| Compound | Theory | Equilibrium interfacial distance d0 [Å] |
|---|---|---|
| wurtzite-structured AlN(112̄0) with an Au(001) overlayer | r2SCAN+rVV10 | 2.08 |